{"compound": "Ni4In3Sn3", "space_group": "P2/c", "system": "2 + 2 superlattice", "method": "HSE06", "density of states within about 0.4 eV of the Fermi level [states/eV per atom]": 0.293}
{"compound": "ZnCo4Fe2Si", "space_group": "P4/mmm", "system": "1 + 1 superlattice", "method": "HISS", "density of states within about 0.4 eV of the Fermi level [states/eV per atom]": 0.377, "spin polarisation near the Fermi level [%]": -39.56, "largest spin moment on one atom [μB]": 3.227}
{"compound": "ZnSnGePBi", "space_group": "P1", "method": "rSCAN", "density of states within about 0.4 eV of the Fermi level [states/eV per atom]": 0.158}
{"compound": "Co2WMoTi2Nb2", "space_group": "P4mm", "system": "1 + 1 superlattice", "method": "r2SCAN-L", "density of states within about 0.4 eV of the Fermi level [states/eV per atom]": 0.905}
{"compound": "AlB2-type MgB2", "method": "r2SCAN", "density of states within about 0.4 eV of the Fermi level [states/eV per atom]": 0.214}
{"compound": "TiNbCoNiCu2", "space_group": "P3m1", "system": "1 + 1 superlattice", "method": "rev-vdW-DF2", "density of states within about 0.4 eV of the Fermi level [states/eV per atom]": 0.844}
{"compound": "Al2PtPdY4", "space_group": "Pmm2", "system": "1 + 1 superlattice", "method": "LDA", "density of states within about 0.4 eV of the Fermi level [states/eV per atom]": 0.965}
{"compound": "AgRuW2", "space_group": "P4/mmm", "method": "PBEsol", "density of states within about 0.4 eV of the Fermi level [states/eV per atom]": 0.647}